With TPSS, we obtain for CdSn4Se5 (I4/mmm) (remark: doubtful: it includes the strain energy of another functional's geometry) a heat of formation of -0.49 eV per atom. With LDA, we obtain for Li6AsBi (P-6m2) a heat of formation of -0.65 eV per atom. Calculations on Ba6Bi3Se2 (I4/mmm) with r²SCAN yield a heat of formation of -1.40 eV per atom. Calculations on HfTiV2Si4 (Pmmm) with rMS-RPBEl (remark: doubtful: it includes the strain energy of another functional's geometry) yield a heat of formation of -0.36 eV per atom. With r²SCAN, we obtain for ZnLuAlTe4 (I-4) a heat of formation of -0.78 eV per atom. With MACE-MPA-0 (machine-learned potential), we obtain for Ni2PtCu4Al3 (P3m1) a heat of formation of -0.18 eV per atom. Calculations on Ni5BiIn9 (P31m) with HSE06 yield a heat of formation of -0.05 eV per atom. With PET-OMat-S (machine-learned potential), we obtain for Ir2Pt3Cu2 (R3m) a heat of formation of 0.03 eV per atom. Calculations on TiBi (P63/mmc) (starting prototype: NiAs) with PBEsol yield a heat of formation of -0.17 eV per atom. With r²SCAN, we obtain for LaY4 (I4/m) a heat of formation of 0.05 eV per atom. With OFR2, we obtain for Sr4Rh2Au2CN (I4/mmm) (remark: doubtful: it includes the strain energy of another functional's geometry) a heat of formation of -0.57 eV per atom. Calculations on Zn6NPBi2 (Fm-3m) with HSE06 (remark: doubtful: it includes the strain energy of another functional's geometry) yield a heat of formation of 0.24 eV per atom. Calculations on HfZrTiSe6 (Cm) with rev-vdW-DF2 yield a heat of formation of -1.27 eV per atom. With PBEsol, we obtain for Sn5Pb2Si3 (Imm2) a heat of formation of 0.20 eV per atom. With PBEsol, we obtain for Cu2NiAl3 (P4/mmm) a heat of formation of -0.37 eV per atom. With PBEsol, we obtain for LaSc3O6 (R-3) a heat of formation of -3.48 eV per atom.